Calculated properties

Task: estimate the r2SCAN result for an In atom (bonded to 5 O and 1 H; to 5 O without the defect; 2.34 Å from the defect) at an O vacancy with one H 2.4 Å away (charge -1; as H on metal; the missing O was bonded to 2 In, 1 Ga and 1 Zn; the metals nearest to the vacant site are In at 1.5 Å, In at 1.8 Å, Zn at 2.6 Å, Ga at 2.9 Å and Zn at 3.7 Å) in a-InGaZnO (In:Ga:Zn = 5:1:3) (remark: not checked against measurements; a learned potential made the glass; it may ionize in a larger cell; metals trap two of the electrons, and in HSE06 such forms are almost never as stable as charge +1; without the cell's charged background, about 0.2 eV higher per unit of positive charge; with the core hole its sign may differ).
Answer: initial-state contribution to the In 1s binding energy shift from the average over In atoms in the defect-free film 0.07 eV and defect-induced initial-state shift in the In 1s binding energy of the same atom -0.12 eV

Q: What does r2SCAN give for an In atom (bonded to 6 O; to 5 O without the defect; 3.88 Å from the defect) at an O vacancy holding one H (charge +1; as H on metal; the missing O was bonded to 3 In and 1 Zn; nearest metals In at 1.8 Å, In at 2.0 Å, Zn at 2.2 Å, In at 2.4 Å and In at 3.4 Å) in amorphous In-Zn oxide (In:Zn = 5:1) (remark: not checked against measurements; a learned potential made the glass; includes a lasting rearrangement of the glass; without the cell's charged background, about 0.2 eV higher per unit of positive charge; with the core hole its sign may differ)?
A: The initial-state contribution to the In 1s binding energy shift from the average over In atoms in the defect-free film is 0.01 eV and the defect-induced initial-state shift in the In 1s binding energy of the same atom is 0.24 eV.

Task: estimate the r2SCAN result for an In atom (bonded to 6 O; 3.43 Å from the defect) at interstitial H (charge -1; as a hydroxyl; nearest metals In at 2.6 Å, In at 2.6 Å, In at 2.8 Å, In at 2.9 Å and In at 3.3 Å) in amorphous indium gallium oxide with an atomic In:Ga ratio of 2:1 (remark: not checked against measurements; a learned potential made the glass; metals trap two of the electrons, and in HSE06 such forms are almost never as stable as charge +1; without the cell's charged background, about 0.2 eV higher per unit of positive charge; with the core hole its sign may differ).
Answer: initial-state contribution to the In 1s binding energy shift from the average over In atoms in the defect-free film -0.38 eV and defect-induced initial-state shift in the In 1s binding energy of the same atom -0.10 eV

Task: estimate the r2SCAN result for an In atom (bonded to 5 O; 2.61 Å from the defect) at an O vacancy holding one H (charge +1; as H on metal; the missing O was bonded to 2 In and 1 Ga; nearest metals Ga at 1.7 Å, In at 2.4 Å, In at 2.6 Å, In at 3.3 Å and In at 3.6 Å) in a-InGaZnO (In:Ga:Zn = 4:1:1) (remark: not checked against measurements; a learned potential made the glass; without the cell's charged background, about 0.2 eV higher per unit of positive charge; with the core hole its sign may differ).
Answer: initial-state contribution to the In 1s binding energy shift from the average over In atoms in the defect-free film 0.26 eV and defect-induced initial-state shift in the In 1s binding energy of the same atom 0.22 eV

Q: What does r2SCAN give for an In atom (bonded to 5 O; 2.76 Å from the defect) at an O vacancy (charge 0; the missing O was bonded to 3 In and 1 Ga; nearest metals In at 1.5 Å, In at 2.4 Å, Ga at 2.5 Å, In at 2.6 Å and In at 2.8 Å) in amorphous indium gallium oxide with an atomic In:Ga ratio of 3:1 (remark: not checked against measurements; a learned potential made the glass; it may ionize in a larger cell; includes a lasting rearrangement of the glass; with the core hole its sign may differ)?
A: The initial-state contribution to the In 1s binding energy shift from the average over In atoms in the defect-free film is 0.28 eV and the defect-induced initial-state shift in the In 1s binding energy of the same atom is -0.04 eV.

Task: estimate the r2SCAN result for an In atom (bonded to 4 O and 1 H; to 5 O without the defect; 1.84 Å from the defect) at an O vacancy holding one H (charge +1; as H on metal; the missing O was bonded to 2 In and 2 Zn; nearest metals Zn at 1.8 Å, In at 2.0 Å, In at 2.5 Å, Zn at 2.7 Å and In at 3.5 Å) in a-InGaZnO (In:Ga:Zn = 2:1:3) (remark: not checked against measurements; a learned potential made the glass; without the cell's charged background, about 0.2 eV higher per unit of positive charge; with the core hole its sign may differ).
Answer: initial-state contribution to the In 1s binding energy shift from the average over In atoms in the defect-free film 0.70 eV and defect-induced initial-state shift in the In 1s binding energy of the same atom 0.28 eV

Task: estimate the r2SCAN result for an In atom (bonded to 5 O; 2.74 Å from the defect) at interstitial H (charge +1; as a hydroxyl; nearest metals Zn at 2.2 Å, Zn at 2.4 Å, Ga at 2.4 Å, In at 2.7 Å and Zn at 2.8 Å) in a-InGaZnO (In:Ga:Zn = 1:3:6) (remark: not checked against measurements; a learned potential made the glass; without the cell's charged background, about 0.2 eV higher per unit of positive charge; with the core hole its sign may differ).
Answer: initial-state contribution to the In 1s binding energy shift from the average over In atoms in the defect-free film 0.77 eV and defect-induced initial-state shift in the In 1s binding energy of the same atom 0.39 eV

Task: estimate the r2SCAN result for an In atom (bonded to 6 O; 3.51 Å from the defect) at an O vacancy holding one H (charge -1; as H on metal; the missing O was bonded to 1 In and 3 Zn; nearest metals Zn at 1.7 Å, Zn at 1.9 Å, In at 2.0 Å, Zn at 2.1 Å and Zn at 3.3 Å) in a-InGaZnO (In:Ga:Zn = 3:1:2) (remark: not checked against measurements; a learned potential made the glass; it may ionize in a larger cell; metals trap two of the electrons, and in HSE06 such forms are almost never as stable as charge +1; without the cell's charged background, about 0.2 eV higher per unit of positive charge; with the core hole its sign may differ).
Answer: initial-state contribution to the In 1s binding energy shift from the average over In atoms in the defect-free film -0.34 eV and defect-induced initial-state shift in the In 1s binding energy of the same atom -0.04 eV

Q: What does r2SCAN give for an In atom (bonded to 4 O and 1 H; to 4 O without the defect; 2.21 Å from the defect) at interstitial H (charge -1; as H on metal; nearest metals Ga at 1.6 Å, In at 2.2 Å, Zn at 2.6 Å, Zn at 2.7 Å and Ga at 3.6 Å) in amorphous In-Ga-Zn oxide (In:Ga:Zn = 1:1:2) (remark: not checked against measurements; a learned potential made the glass; usually not the lowest form at this charge; includes a lasting rearrangement of the glass; without the cell's charged background, about 0.2 eV higher per unit of positive charge; with the core hole its sign may differ)?
A: The initial-state contribution to the In 1s binding energy shift from the average over In atoms in the defect-free film is 0.32 eV and the defect-induced initial-state shift in the In 1s binding energy of the same atom is -0.12 eV.

Q: What does r2SCAN give for an In atom (with a share of the trapped electrons; neighbours O at 2.08, 2.26 and 2.45 Å; H at 2.03 Å; nearest metal Ga at 2.71 Å; 1.5 Å from the defect) at an O vacancy with one H 2.7 Å away (charge -1; as H on metal; the missing O was bonded to 2 In and 1 Ga; the metals nearest to the vacant site are In at 1.5 Å, Ga at 1.7 Å, In at 2.9 Å, Zn at 3.2 Å and In at 3.3 Å) in a-InGaZnO (In:Ga:Zn = 3:1:1) (remark: not checked against measurements; a learned potential made the glass; metals trap two of the electrons, and in HSE06 such forms are almost never as stable as charge +1; includes a lasting rearrangement of the glass; without the cell's charged background, about 0.2 eV higher per unit of positive charge; with the core hole its sign may differ)?
A: The initial-state contribution to the In 1s binding energy shift from the average over In atoms in the defect-free film is 0.46 eV and the defect-induced initial-state shift in the In 1s binding energy of the same atom is 0.14 eV.

Task: estimate the r2SCAN result for an In atom (bonded to 4 O and 1 H; to 5 O without the defect; 2.09 Å from the defect) at an O vacancy with one H 3.7 Å away (charge -1; as H on metal; the missing O was bonded to 1 In and 2 Zn; the metals nearest to the vacant site are In at 1.7 Å, Zn at 1.8 Å, Zn at 1.9 Å, Zn at 2.5 Å and Zn at 3.2 Å) in a-InGaZnO4 at a low density of 5.24 g/cm³ (remark: not checked against measurements; a learned potential made the glass; metals trap two of the electrons, and in HSE06 such forms are almost never as stable as charge +1; without the cell's charged background, about 0.2 eV higher per unit of positive charge; with the core hole its sign may differ).
Answer: initial-state contribution to the In 1s binding energy shift from the average over In atoms in the defect-free film 0.29 eV and defect-induced initial-state shift in the In 1s binding energy of the same atom 0.22 eV

Q: What does r2SCAN give for an In atom (with a share of the trapped electrons; neighbours O at 2.21, 2.25, 2.25 and 2.35 Å; nearest metal In at 2.86 Å; 1.75 Å from the defect) at an O vacancy (charge 0; the missing O was bonded to 2 In and 1 Zn; nearest metals In at 1.8 Å, Zn at 2.0 Å, In at 2.1 Å, In at 3.5 Å and Ga at 3.5 Å) in a-InGaZnO (In:Ga:Zn = 4:2:3) (remark: not checked against measurements; a learned potential made the glass; with the core hole its sign may differ)?
A: The initial-state contribution to the In 1s binding energy shift from the average over In atoms in the defect-free film is 0.59 eV and the defect-induced initial-state shift in the In 1s binding energy of the same atom is 0.30 eV.